Relaxed structures from a DFT study of these cases:
- pseudomorphic Ru on bare cubic TaN(100)
- Ru (P63/mmc)

They can include metastable forms and reference structures, such as a clean host or a free molecule. Learned potentials proposed many of the starting structures, and made any amorphous part.

Whole layers (N3RuTa3), relaxed in r2SCAN+rVV10 with the first 2 atoms held:
7
Lattice="3.1022 0 0 0 3.1022 0 0 0 26.5" pbc="T T F"
Ta 0 0 2
N 1.551 1.551 2
Ta 1.945 1.945 4.129
N 0.402 0.402 4.505
N 1.945 1.945 6.356
Ta 0.397 0.397 6.746
Ru 1.963 1.963 8.378

Whole layers (N3RuTa3), relaxed in r2SCAN+rVV10 with the first 2 atoms held:
7
Lattice="3.1022 0 0 0 3.1022 0 0 0 26.5" pbc="T T F"
Ta 0 0 2
N 1.551 1.551 2
Ta 1.156 1.945 4.129
N 2.699 0.401 4.505
N 1.157 1.944 6.356
Ta 2.704 0.396 6.746
Ru 1.138 1.963 8.378

Whole layers (N3RuTa3, net moment 0.8 μB), relaxed in r2SCAN+rVV10 with the first 2 atoms held:
7
Lattice="3.1022 0 0 0 3.1022 0 0 0 26.5" pbc="T T F"
Ta 0 0 2
N 1.551 1.551 2
Ta 1.551 1.551 4.147
N 0 0 4.186
N 1.551 1.551 6.329
Ta 0 0 6.871
Ru 3.101 0 9.067

Whole layers (N3RuTa3), relaxed in r2SCAN+rVV10 with the first 2 atoms held:
7
Lattice="3.1022 0 0 0 3.1022 0 0 0 26.5" pbc="T T F"
Ta 0 0 2
N 1.551 1.551 2
Ta 1.157 1.157 4.128
N 2.7 2.7 4.503
N 1.157 1.157 6.355
Ta 2.704 2.704 6.745
Ru 1.136 1.136 8.377

Whole layers (N3RuTa3), relaxed in PBEsol with the first 2 atoms held:
7
Lattice="3.1022 0 0 0 3.1022 0 0 0 26.5" pbc="T T F"
Ta 0 0 2
N 1.551 1.551 2
Ta 1.548 1.548 4.101
N 3.098 3.098 4.295
N 1.546 1.546 6.269
Ta 3.098 3.098 6.633
Ru 1.548 1.548 8.258

Whole layers (N3RuTa3), relaxed in rev-vdW-DF2 with the first 2 atoms held:
7
Lattice="3.1022 0 0 0 3.1022 0 0 0 26.5" pbc="T T F"
Ta 0 0 2
N 1.551 1.551 2
Ta 1.551 1.551 4.121
N 0 0 4.358
N 1.551 1.551 6.328
Ta 0 0 6.713
Ru 1.551 1.551 8.355

Whole layers (N3RuTa3), relaxed in rev-vdW-DF2 with the first 2 atoms held:
7
Lattice="3.1022 0 0 0 3.1022 0 0 0 26.5" pbc="T T F"
Ta 0 0 2
N 1.551 1.551 2
Ta 1.911 1.911 4.181
N 0.369 0.369 4.604
N 1.92 1.92 6.439
Ta 0.371 0.371 6.819
Ru 1.93 1.93 8.474

Whole layers (N3RuTa3), relaxed in RPBE with the first 2 atoms held:
7
Lattice="3.1022 0 0 0 3.1022 0 0 0 26.5" pbc="T T F"
Ta 0 0 2
N 1.551 1.551 2
Ta 1.551 1.551 4.148
N 0 0 4.462
N 1.551 1.551 6.431
Ta 0 0 6.824
Ru 1.551 1.551 8.487

Whole layers (N3RuTa3), relaxed in RPBE with the first 2 atoms held:
7
Lattice="3.1022 0 0 0 3.1022 0 0 0 26.5" pbc="T T F"
Ta 0 0 2
N 1.551 1.551 2
Ta 1.893 1.893 4.262
N 0.343 0.343 4.799
N 1.896 1.896 6.628
Ta 0.347 0.347 7.006
Ru 1.903 1.903 8.688

Whole layers (N3Ru2Ta3, net moment 3.2 μB), relaxed in r2SCAN+rVV10 with the first 2 atoms held:
8
Lattice="3.1022 0 0 0 3.1022 0 0 0 26.5" pbc="T T F"
Ta 0 0 2
N 1.551 1.551 2
Ta 1.551 1.551 4.093
N 0 0 4.364
N 1.551 1.551 6.351
Ta 0 0 6.641
Ru 1.551 1.551 8.412
Ru 0 0 9.933

Whole layers (N3Ru2Ta3, net moment 3 μB), relaxed in r2SCAN+rVV10 with the first 2 atoms held:
8
Lattice="3.1022 0 0 0 3.1022 0 0 0 26.5" pbc="T T F"
Ta 0 0 2
N 1.551 1.551 2
Ta 1.962 1.962 4.179
N 0.411 0.411 4.676
N 1.95 1.95 6.523
Ta 0.398 0.398 6.821
Ru 1.952 1.952 8.602
Ru 0.401 0.401 10.112

Whole layers (N3Ru2Ta3, net moment 1 μB), relaxed in PBEsol with the first 2 atoms held:
8
Lattice="3.1022 0 0 0 3.1022 0 0 0 26.5" pbc="T T F"
Ta 0 0 2
N 1.551 1.551 2
Ta 1.913 1.913 4.156
N 0.359 0.359 4.637
N 1.892 1.892 6.512
Ta 0.34 0.34 6.756
Ru 1.897 1.897 8.571
Ru 0.345 0.345 9.912

Whole layers (N3Ru2Ta3, net moment 1.1 μB), relaxed in rev-vdW-DF2 with the first 2 atoms held:
8
Lattice="3.1022 0 0 0 3.1022 0 0 0 26.5" pbc="T T F"
Ta 0 0 2
N 1.551 1.551 2
Ta 1.911 1.911 4.209
N 0.353 0.353 4.754
N 1.895 1.895 6.628
Ta 0.344 0.344 6.883
Ru 1.9 1.9 8.716
Ru 0.347 0.347 10.111

Whole layers (N3Ru2Ta3, net moment 1.6 μB), relaxed in RPBE with the first 2 atoms held:
8
Lattice="3.1022 0 0 0 3.1022 0 0 0 26.5" pbc="T T F"
Ta 0 0 2
N 1.551 1.551 2
Ta 1.551 1.551 4.255
N 0 0 4.942
N 1.551 1.551 6.874
Ta 0 0 7.096
Ru 1.551 1.551 8.973
Ru 0 0 10.451

Whole layers (N3Ru2Ta3, net moment 1.6 μB), relaxed in RPBE with the first 2 atoms held:
8
Lattice="3.1022 0 0 0 3.1022 0 0 0 26.5" pbc="T T F"
Ta 0 0 2
N 1.551 1.551 2
Ta 1.866 1.866 4.251
N 0.302 0.302 4.871
N 1.851 1.851 6.786
Ta 0.3 0.3 7.029
Ru 1.853 1.853 8.889
Ru 0.301 0.301 10.377

Whole layers (N3Ru3Ta3, net moment 2.5 μB), relaxed in r2SCAN+rVV10 with the first 2 atoms held:
9
Lattice="3.1022 0 0 0 3.1022 0 0 0 26.5" pbc="T T F"
Ta 0 0 2
N 1.551 1.551 2
Ta 1.964 1.964 4.175
N 0.419 0.419 4.643
N 1.959 1.959 6.468
Ta 0.408 0.408 6.811
Ru 1.965 1.965 8.559
Ru 0.411 0.411 10.142
Ru 1.962 1.962 11.315

Whole layers (N3Ru3Ta3), relaxed in PBEsol with the first 2 atoms held:
9
Lattice="3.1022 0 0 0 3.1022 0 0 0 26.5" pbc="T T F"
Ta 0 0 2
N 1.551 1.551 2
Ta 1.551 1.551 4.097
N 0 0 4.3
N 1.551 1.551 6.292
Ta 0 0 6.584
Ru 1.551 1.551 8.333
Ru 0 0 9.951
Ru 1.551 1.551 11.035

Whole layers (N3Ru3Ta3), relaxed in PBEsol with the first 2 atoms held:
9
Lattice="3.1022 0 0 0 3.1022 0 0 0 26.5" pbc="T T F"
Ta 0 0 2
N 1.551 1.551 2
Ta 1.918 1.918 4.122
N 0.372 0.372 4.503
N 1.903 1.903 6.364
Ta 0.352 0.352 6.686
Ru 1.907 1.907 8.432
Ru 0.357 0.357 10.06
Ru 1.908 1.908 11.143

Whole layers (N3Ru3Ta3), relaxed in rev-vdW-DF2 with the first 2 atoms held:
9
Lattice="3.1022 0 0 0 3.1022 0 0 0 26.5" pbc="T T F"
Ta 0 0 2
N 1.551 1.551 2
Ta 1.551 1.551 4.121
N 0 0 4.393
N 1.551 1.551 6.364
Ta 0 0 6.688
Ru 1.551 1.551 8.44
Ru 0 0 10.114
Ru 1.551 1.551 11.232

Whole layers (N3Ru3Ta3), relaxed in rev-vdW-DF2 with the first 2 atoms held:
9
Lattice="3.1022 0 0 0 3.1022 0 0 0 26.5" pbc="T T F"
Ta 0 0 2
N 1.551 1.551 2
Ta 1.923 1.923 4.226
N 0.374 0.374 4.748
N 1.918 1.918 6.558
Ta 0.367 0.367 6.899
Ru 1.921 1.921 8.661
Ru 0.367 0.367 10.331
Ru 1.918 1.918 11.455

Whole layers (N3Ru3Ta3), relaxed in RPBE with the first 2 atoms held:
9
Lattice="3.1022 0 0 0 3.1022 0 0 0 26.5" pbc="T T F"
Ta 0 0 2
N 1.551 1.551 2
Ta 1.551 1.551 4.276
N 0 0 4.918
N 1.551 1.551 6.761
Ta 0 0 7.085
Ru 1.551 1.551 8.879
Ru 0 0 10.604
Ru 1.551 1.551 11.773

Whole layers (N3Ru3Ta3), relaxed in RPBE with the first 2 atoms held:
9
Lattice="3.1022 0 0 0 3.1022 0 0 0 26.5" pbc="T T F"
Ta 0 0 2
N 1.551 1.551 2
Ta 1.89 1.89 4.268
N 0.334 0.334 4.855
N 1.883 1.883 6.696
Ta 0.332 0.332 7.028
Ru 1.885 1.885 8.814
Ru 0.331 0.331 10.543
Ru 1.882 1.882 11.708
